DFT results

1. KIr4Zn2As2 (P4/mmm): r2SCAN, with faces that a learned potential relaxed and DFT didn't formation energy of a 5 nm nanoparticle from MLIP-relaxed slabs (no DFT relaxation) -0.138 eV per atom
2. Fe5Zn3Sb (I4/m): r2SCAN, with faces that a learned potential relaxed and DFT didn't formation energy of a 5 nm nanoparticle from MLIP-relaxed slabs (no DFT relaxation) 0.243 eV per atom
3. KSc3Zr2N6 (P-3m1), face: (0 1 4): r2SCAN, with faces that a learned potential relaxed and DFT didn't formation energy of a 5 nm nanoparticle from MLIP-relaxed slabs (no DFT relaxation) -1.711 eV per atom
4. Ba2NiPtO6 (P21/m): r2SCAN+U, with faces that a learned potential relaxed and DFT didn't formation energy of a 5 nm nanoparticle from MLIP-relaxed slabs (no DFT relaxation) -1.729 eV per atom